| Crystal | Case | Theory | Result |
|---|---|---|---|
| low-pressure magnesium boronitride | Au incorporated on the B sublattice (AuB), sublattice concentration 1/6 | r²SCAN | cell spin magnetic moment 2 μ_B; maximum atom-resolved spin moment 0.470 μ_B |
| MnCo$_4$Ni$_4$ | (100)-oriented slab, approximately 11 Å thick, indexed in the ordered unit cell, with Fe on the outermost Ni sites | r²SCAN | theoretical band gap 0.00 eV |